| Crystal | System | Functional | Remark | Result |
|---|---|---|---|---|
| polar orthorhombic (Pca21) ZrO2 with Er on 6.25% of the cation sites and compensating vacancies on 1.56% of the O sites | biaxially strained (0%) (001) film, single Zr30Er2O63 SQS, coherent polarization reversal, O-crossing path through Pbcm (cation planes traversed) | HSE06 on r²SCAN+rVV10 geometries | 4f levels left out | calculated band gap (at the transition state) 4.63 eV |
| wurtzite Al0.75Sc0.25N with 2.08% Zn and 2.08% Hf on the cation sublattice | zero stress, single Al34Sc12HfZnN48 SQS, homogeneous polarization switching via the nonpolar h-BN-like phase | HSE06 on r²SCAN+rVV10 geometries | - | calculated band gap (at the transition state) 3.15 eV |
| polar orthorhombic (Pca21) ZrO2 with La on 12.5% of the cation sites and compensating vacancies on 3.12% of the O sites | clamped to the polar phase's (001) plane at +2% biaxial strain, in its own lowest orientation, one quasi-random Zr28La4O62 cell | r²SCAN+rVV10 | not checked against measurements; the best-oriented polar phase is strongly distorted | calculated band gap (counting any defect levels) 4.14 eV |
| zinc and hafnium co-doped AlN, hexagonal BN-like polymorph with planarity enforced, 16.7% and 16.7% of cation sites respectively | εxx = εyy = 0% referred to the wurtzite phase's (0001) plane, one SQS realization, Al32Zn8Hf8N48 | DFT (PBEsol) | the same calculation in HSE06 missed its lab check | calculated band gap (counting any defect levels) 0.94 eV |
| polar orthorhombic (Pca21) HfO2 with Gd on 6.25% of the cation sites and compensating vacancies on 1.56% of the O sites | ε = -1% (biaxial), (111) film, Hf30Gd2O63 SQS supercell, uniform P reversal, spacer and polar layers trading places | HSE06 on r²SCAN+rVV10 geometries | 4f levels left out | calculated band gap (at the transition state) 5.29 eV |
| Ca+Ta co-substituted Hf0.5Zr0.5O2 with the tetragonal P42/nmc structure (cation-site fractions: 6.25% Ca, 12.5% Ta) | σ = 0, single SQS configuration, Hf13Zr13Ta4Ca2O64 | HSE06 on r²SCAN+rVV10 geometries | not checked against measurements; the tetragonal cell is distorted, and is tetragonal only on average | calculated band gap (counting any defect levels) 5.50 eV |
| Cd-substituted wurtzite ZnS (50% cation-site substitution) | σ = 0, single SQS configuration, Zn24Cd24S48 | r²SCAN+rVV10 | the same calculation in HSE06 missed its lab check | calculated band gap (counting any defect levels) 2.03 eV |
| ML ZrSe2 atop polar ML CuBiP2Se6 | √3×√3/1×1 supercell, twist angle 30°, polar layer strained to match, its polarization pointing away from ZrSe2, which is on its Cu-free side | r²SCAN+rVV10 | not checked against measurements | calculated band gap 0.85 eV |
| antipolar orthorhombic Pbca Hf0.75Zr0.25O2 with a lanthanum cation fraction of 6.25% and a compensating oxygen-vacancy concentration of 1.56% of O sites | σ = 0, single SQS configuration, Hf23Zr7La2O63 | DFT-LDA | not checked against measurements | calculated band gap (counting any defect levels) 3.60 eV |
| polar orthorhombic (Pca21) HfO2 with Sr on 6.25% of the cation sites and compensating vacancies on 3.12% of the O sites | on a (001) polar-phase template at +2% epitaxial strain, in its own energetically favored orientation, one Hf30Sr2O62 quasirandom configuration | HSE06 on r²SCAN+rVV10 geometries | not checked against measurements | calculated band gap (counting any defect levels) 5.20 eV |
| layered hexagonal (held flat) ZnO with Ca on 25% of the cation sites | clamped to the wurtzite phase's (0001) plane at 0% biaxial strain, one quasi-random Zn36Ca12O48 cell | r²SCAN+rVV10 | the same calculation in HSE06 missed its lab check | calculated band gap (counting any defect levels) 2.19 eV |
| a bilayer of PtSSe (S-Pt-Se from the bottom) in AbC AcB stacking | sites lettered from the bottom, anions in capitals | optB86b-vdW | not checked against measurements | calculated band gap 0.70 eV |
| van der Waals heterostructure of monolayer HfSe2 on polar monolayer In2Te3 (α-In2Se3 structure) | commensurate 2×2/√3×√3 heterobilayer, twist angle 30°, strain applied to the polar layer, whose dipole points away from HfSe2 on its 6-fold coordinated face | HSE06 on r²SCAN+rVV10 geometries | not checked against measurements | calculated band gap 1.18 eV |
| antipolar orthorhombic (Pbca) ZrO2 with Ba on 3.12% of the cation sites and Mo on 3.12% of the cation sites | stress-free, one quasi-random Zr30BaMoO64 cell | r2SCAN meta-GGA | not checked against measurements | calculated band gap (counting any defect levels) 1.83 eV |
| polar orthorhombic (Pca21) Hf0.5Zr0.5O2 with Mg on 6.25% of the cation sites and compensating vacancies on 3.12% of the O sites | on a (111) polar-phase template at -2% epitaxial strain, in its own energetically favored orientation, one Hf15Zr15Mg2O62 quasirandom configuration | HSE06 on r²SCAN+rVV10 geometries | not checked against measurements | calculated band gap (counting any defect levels) 5.41 eV |
| lithium and hafnium co-doped GaN, hexagonal BN-like polymorph with planarity enforced, 4.17% and 8.33% of cation sites respectively | σ = 0, single SQS configuration, Ga42Hf4Li2N48 | HSE06 on r²SCAN+rVV10 geometries | this method missed its lab check | calculated band gap (counting any defect levels) 2.46 eV |